formula, symmetry, method, crystallographic density D_x [g/cm3], decomposition energy ΔE_d (compound minus competing phases) [meV/atom], E_coh [eV atom⁻¹]
monoclinic MgP3Te, P21, r²SCAN+rVV10, 3.09, 45, 3.36